Q: What does rigid-ion Morse (force field) give for ordered Ge0.25Si0.75O2 (P321)?
A: The energy relative to the P3 ordering is -0.005 meV atom⁻¹.

Q: What does TPSS give for ZrTiSi2O8 (P321) (ordered P321 structure with 0% unlike-atom pairs) (remark: doubtful: it includes the strain energy of another functional's geometry)?
A: The energy relative to the P3 ordering is 4.547 meV atom⁻¹.